DFT results

[GGA-PBEsol] AlNaKCsH6 (F-43m): bulk modulus = 28 GPa
[Stillinger-Weber (force field)] Zn4Cd8SeS7Te4 (P1): bulk modulus = 61 GPa
[PET-OMat-S (machine-learned potential)] Ta2Nb2V2C5N (Pm): bulk modulus = 250 GPa
[PET-OMat-S+D3(BJ) (machine-learned potential)] GaIn5Se5S (Cm): bulk modulus = 28 GPa
[PET-OMat-S (machine-learned potential)] ZrHf4C2N3 (Imm2): bulk modulus = 241 GPa
[MACE-MPA-0 (machine-learned potential)] In2Ga3As3Sb2 (Cm): bulk modulus = 50 GPa
[PET-OMAD-S+D3(BJ) (machine-learned potential)] Al5Ga3Te3Se3S2 (Pm): bulk modulus = 36 GPa
[GGA-PBE] ordered Ta0.5Nb0.5N (P-6m2): bulk modulus = 327 GPa
[GGA-PBE] MgO (magnesium oxide) (F-43m): bulk modulus = 116 GPa [expt.: MgO (periclase, Fm-3m): bulk modulus 162.2 GPa]
[Stillinger-Weber (force field)] Zn2Hg3SeTe4 (Cm): bulk modulus = 49 GPa
[GGA-PBE] intermetallic PtNiAl3 (P3m1): bulk modulus = 140 GPa
[GGA-PBE] ordered Sn0.5Si0.5O2 (C2): bulk modulus = 18 GPa